## BOH adsorbed on Ru(0001)
rev-vdW-DF2 results
Bader charge on the adsorbate (net): 0.05 e
change in work function due to adsorption of one adsorbate per 1.02 nm²: -0.24 eV
largest harmonic frequency of the adsorbed species: 3665 1/cm

## Mo(CH3C(O)CHC(CH2)O)* on Mo(111)
rev-vdW-DF2 results
Bader charge on the adsorbate (net): -1.77 e
change in work function due to adsorption of one adsorbate per 1.2 nm²: -0.45 eV
largest harmonic frequency of the adsorbed species: 3081 1/cm

## Zr(NEtMe)4 adsorbed on α-cristobalite SiO2(101) with 4.9 single silanols per nm², coverage 0.61 per nm², intact
r2SCAN+rVV10 results
remark: at best metastable, as a reacted form is lower in r2SCAN+rVV10
Bader charge on the adsorbate (net, positive for electron loss): 0.14 e
vacuum-level change caused by the adsorbate: -0.57 eV